With HSE06 ΔSCF on r2SCAN+rVV10 geometries, we obtain for a surface Hf atom (bonded to 6 O, and to O of the adsorbate; 1.9 Å below the adsorbate-free surface's top heavy atom) beside intact adsorbed RuO4 on hydroxylated monoclinic (-111) HfO<sub>2</sub> with surface densities of 2.3 × 10¹⁴ cm⁻² terminal OH, 2.3 × 10¹⁴ cm⁻² bridging OH and 2.3 × 10¹⁴ cm⁻² H<sub>2</sub>O (surface concentration Γ = 0.76 nm⁻²) (remark: its lab check passed, but had no case like this; its calibration, in a metal, may not carry over; a bond of the surface opens; less sure for a transition metal in a compound) a Hf 4f7/2 core-level binding energy (CLBE, from the surface's pre-adsorption vacuum level, aligned to one measured peak) of 20.96 eV.